Calculations on monoclinic ZrTi<sub>3</sub>Te<sub>12</sub> (Cm) with r2SCAN+D3(BJ) yield a mean distance from Zr to its 8 nearest neighbours of 2.987 Å and a mean distance from Ti to its 8 nearest neighbours of 2.920 Å.
Calculations on monoclinic Sc<sub>3</sub>ZrO<sub>6</sub> (P2<sub>1</sub>/m) with r²SCAN yield a mean distance from Zr to its 8 nearest neighbours of 2.308 Å.